[rSCAN] Ta2NbC3 (space group C2/m), Ti substituting for Nb, 1 in 5 (remark: doubtful: it includes the strain energy of another functional's geometry): substitution energy = -1.18 eV
[PBEsol] orthorhombic HfTa₃O₈ (space group Pmmm, no. 47): volume = 11.9 Å³/atom